B1 MgO with 4 substitutional Zn on the Mg sublattice per 16-formula-unit supercell, one quasi-random cell, stress-free, space group Fmm2, pseudocubic axes a ≤ b ≤ c, single domain at 0 K and fixed strain; r²SCAN+rVV10 with PBEsol's Born charges and ε∞ (remark: not checked against measurements; r2SCAN+rVV10 misses the rise in permittivity seen in real (Be,Mg)O films); ΔD/(ε_0 ΔE) along a between E = ±1 MV/cm 11.6; polarization change ΔP along a under an applied field of 1 MV/cm 0.94 μC cm⁻²; ESD at 1 MV/cm along a 0.47 J/cm³
perovskite-type BaZrO3 in which niobium replaces 1 of the zirconium atoms and nitrogen replaces 1 of the oxygen atoms in 8 formula units, most stable configuration found, fully relaxed, P4 symmetry, pseudocubic a ≤ b ≤ c, clamped single-domain values at 0 K; DFT-LDA (remark: not checked against measurements); large-signal permittivity along b over ±1 MV/cm 58.8; P_ind along b at 1 MV/cm 5.12 μC cm⁻²; b-axis energy storage density (ESD) at 1 MV/cm 2.52 J/cm³
(110) superlattice composed of the perovskites SrTiO3 and SrZrO3, (2,2) stacking, σ = 0, Pc, pseudocubic setting, a ≤ b, single domain, 0 K, clamped (fixed-strain) response; DFT-LDA (remark: the same calculation in r2SCAN+rVV10 missed its lab check; the cell is polar, so this may be a frozen ferroelectric's response; omits the quantum motion that keeps real SrTiO3 non-polar); cross-plane relative permittivity ε_r between applied fields of ±1 MV/cm 71.8; polarization change ΔP_⊥ under 1 MV/cm applied normal to the layers 6.27 μC cm⁻²; stored energy density U at 1 MV/cm along the stacking direction 3.12 J/cm³
TiO2 (anatase, 16 f.u.) with Ti partially replaced by 1 Be and 1 W, lowest-energy configuration found, relaxed to zero stress, space group P1, parent anatase axes with a ≤ b, single domain at 0 K and constant strain; DFT (PBEsol) (remark: the same calculation in r2SCAN+rVV10 missed its lab check; the cell is polar, so this may be a frozen ferroelectric's response); large-signal permittivity along b over ±1 MV/cm 61.1; electric-field-induced polarisation at 1 MV/cm along the stiffer of +b and −b 5.26 μC cm⁻²; ESD at 1 MV/cm along b (stiffer bias polarity) 2.58 J/cm³; b-axis polarisation at 1 MV/cm relative to zero field (softer sense) 5.38 μC cm⁻²; b-axis energy storage density (ESD) at 1 MV/cm in the softer sense 2.66 J/cm³
perovskite SrHfO3 with 4 Sn for Hf in 8 formula units, one quasi-random cell, stress-free, space group P-1, pseudocubic axes a ≤ b ≤ c, single domain at 0 K and fixed strain; DFT (PBEsol) (remark: not checked against measurements); ΔD/(ε_0 ΔE) along a between E = ±1 MV/cm 22.5; polarization change ΔP along a under an applied field of 1 MV/cm 1.90 μC cm⁻²; ESD at 1 MV/cm along a 0.94 J/cm³